Simulation summary

r²SCAN run on (010)-oriented orthorhombic MoWO5 surface [Amm2, #38], t_film = 9.3 Å (remark: doubtful: it includes the strain energy of another functional's geometry) finished: surface energy σ = 0.89 J m-2
PET-OMAD-S (machine-learned potential) run on (11-20)-oriented hexagonal AuScSi surface [P-6m2, #187], t_film = 4.2 Å finished: surface energy σ = 1.55 J m-2
r²SCAN+D3(BJ) run on (010)-oriented monoclinic copper(II) fluoride surface [P21/c, #14], t_film = 4.6 Å (remark: doubtful: it includes the strain energy of another functional's geometry) finished: surface energy σ = 0.76 J m-2
GGA-PBE run on (001)-oriented B1 niobium carbide surface, t_film = 9.0 Å finished: surface energy σ = 1.42 J m-2 [experiment: NbC (Fm-3m): mean surface energy 2.35 J/m²]
MACE-MPA-0 (machine-learned potential) run on B2 ZrRu [Pm-3m], (110) surface, 4.6 Å film finished: surface energy σ = 1.80 J m-2
LDA run on (110)-oriented γ-CuTi-type AgZr surface, t_film = 7.3 Å (remark: doubtful: it includes the strain energy of another functional's geometry) finished: surface energy σ = 1.77 J m-2
revPBE run on (100)-oriented R-niobium pentoxide surface, t_film = 12.9 Å finished: surface energy σ = 0.56 J m-2
PET-OMAD-S (machine-learned potential) run on ReP3 [Pnma], (001) surface, 7.8 Å film finished: surface energy σ = 2.10 J m-2
MACE-MPA-0 (machine-learned potential) run on orthorhombic vanadium dioxide (VO2) [Pnma, #62], (010) facet, t_film = 5.7 Å finished: surface energy σ = 0.39 J m-2
GGA-PBEsol run on (11-20)-oriented trigonal Cd2MgO3 surface [P3m1, #156], t_film = 5.1 Å finished: surface energy σ = 0.93 J m-2
LDA run on (11-20)-oriented rhombohedral Ga5P3As2 surface [R3m, #160], t_film = 7.8 Å (remark: doubtful: it includes the strain energy of another functional's geometry) finished: surface energy σ = 0.89 J m-2
PBE+D3(BJ) run on Al2GeSiO7 [Cm], (010) surface, 3.9 Å film (remark: doubtful: it includes the strain energy of another functional's geometry) finished: surface energy σ = 2.31 J m-2
r²SCAN run on (11-20)-oriented rhombohedral ZnCdSeTe surface [R3m, #160], t_film = 4.3 Å finished: surface energy σ = 0.28 J m-2
PET-MAD-S 1.6 (machine-learned potential) run on (10-10)-oriented trigonal Al3Pt2 surface [P-3m1, #164], t_film = 10.9 Å finished: surface energy σ = 2.05 J m-2
GGA-PBE run on Ni [Fm-3m], (111) surface, 6.1 Å film finished: surface energy σ = 1.91 J m-2 [experiment: Ni (Fm-3m): mean surface energy 2.385 J/m² (high temperature, printed temperature unit doubtful)]
LDA run on (101)-oriented tetragonal IrZr2 surface [I4/mcm, #140], t_film = 8.5 Å (remark: doubtful: it includes the strain energy of another functional's geometry) finished: surface energy σ = 2.25 J m-2
GGA-PBEsol run on (11-20)-oriented trigonal MoWN2 surface [P3m1, #156], t_film = 7.3 Å finished: surface energy σ = 1.60 J m-2
PET-OMat-S (machine-learned potential) run on (110)-oriented cubic Fe2AlSi surface [Fm-3m, #225], t_film = 5.9 Å finished: surface energy σ = 1.99 J m-2
SevenNet-l3i5 (machine-learned potential) run on (11-20)-oriented hexagonal Nb3TaN4 surface [P-6m2, #187], t_film = 6.0 Å finished: surface energy σ = 1.80 J m-2
GGA-PBE run on (001)-oriented α-cristobalite-like carbon dioxide surface [P41212, #92], t_film = 8.5 Å finished: surface energy σ = -0.74 J m-2
vdW-DF run on (100)-oriented tetragonal Cd4MgSe2Te3 surface [I-4m2, #119], t_film = 9.0 Å (remark: doubtful: it includes the strain energy of another functional's geometry) finished: surface energy σ = 0.33 J m-2
GGA-PBE run on (10-10)-oriented hexagonal SnPt2Li surface [P63/mmc, #194], t_film = 3.9 Å finished: surface energy σ = 1.20 J m-2
BLYP run on (11-20)-oriented rhombohedral CdPbSSe surface [R3m, #160], t_film = 4.2 Å (remark: doubtful: it includes the strain energy of another functional's geometry) finished: surface energy σ = 0.20 J m-2
GGA-PBEsol run on (010)-oriented C54 titanium digermanide surface [Fddd, #70], t_film = 10.7 Å finished: surface energy σ = 1.58 J m-2